Computed values

monoclinic HfO2 in P21/c, N on O's site next to N on O's site, charge +2, at a 3-fold site of O, C1 symmetry, local vibrational mode: the only one, mainly a stretch of N-N; r²SCAN (remark: its lab check passed, but had no case like this; the ground state's spin is unsure); isotope shift of the harmonic wavenumber (¹⁵N in place of ¹⁴N at both of the defect's N) -48.6 cm-1
4H-carborundum, complex formed by a H interstitial and a N interstitial, 4H polytype, charge 0, Cs symmetry, local vibrational mode: the 2nd highest of 8, a bend or wag of H across its bond to C; r²SCAN; isotope shift of the harmonic wavenumber (¹⁵N in place of ¹⁴N at the defect's N) -3.9 cm-1; isotope shift of the harmonic wavenumber (¹³C in place of ¹²C at a C 1.09 Å from the defect's H) -1.7 cm-1
diamond cubic elemental silicon, complex formed by an Au substitutional and a N substitutional, charge 0, C3v symmetry, local vibrational mode: the only one, 2-fold degenerate; r²SCAN (remark: the ground state's spin is unsure; another spin is lower in r2SCAN); isotope shift of the harmonic wavenumber (¹⁵N in place of ¹⁴N at the defect's N) -16.9 cm-1
wurtzite GaN in P63mc, B on Ga's site next to interstitial H, charge +1, Cs symmetry, local vibrational mode: the 3rd highest of 13; r²SCAN; isotope shift of the harmonic wavenumber (D in place of the defect's H) -11.0 cm-1; harmonic H/D wavenumber ratio (D in place of the defect's H) 1.012; isotope shift of the harmonic wavenumber (¹⁰B in place of ¹¹B at the defect's B) 28.5 cm-1